First-principles data

Formula & Case & Theory & Remark & Mean initial-state O 1s binding-energy shift (relative to the same atoms without the defect) [eV] \\
\hline
amorphous InGaZnO$_4$ with a low mass density of 5.53 g cm⁻³ & 23 O atoms (those within 4 Å of the defect) at an O vacancy holding two H (charge 0; as two H on metals; the missing O was bonded to 3 In and 1 Ga; nearest metals Ga at 1.9 Å, In at 2.3 Å, In at 2.4 Å, In at 2.8 Å and In at 3.6 Å) & DFT (r2SCAN) & not checked against measurements; a learned potential made the glass; includes a lasting rearrangement of the glass & -0.07 \\